Calculated properties

Co2Sn3Te3 (cobalt tin telluride) (space group R-3) was studied in r2SCAN, where its electron density of states mass equals 5.1 m_e, its effective density of conduction states at 300 K equals 2.9e+20 per cm³, its distance to the next conduction band equals 0.00 eV, its hole mass equals 0.23 m_e, its hole density of states mass equals 0.21 m_e and its effective density of valence states at 300 K equals 2.4e+18 per cm³.